r2SCAN run on pyrochlore Ca2Ru2O7, XPS Ca 2p signal, reference: calcium, in space group 225 finished: binding energy from the valence band top = 343.46 eV, binding energy shift = -2.74 eV, initial state part of the shift = -4.68 eV, screening part of the shift = 1.95 eV